Computed values

PbCdSe2 (P3m1) / HSE06 hybrid DFT / calculated band gap 1.39 eV
Cu₂CoCl₄ (I4̄2m) / HSE03 / magnetic moment per atom 0.43 μ_B/atom